Cs2PoSeS (Cc) by r2SCAN -> static dielectric constant ε0 12.4
sodium hexabromoplatinate(IV) (Na2PtBr6) (P21/c) by r2SCAN+rVV10 -> static dielectric constant ε0 7.3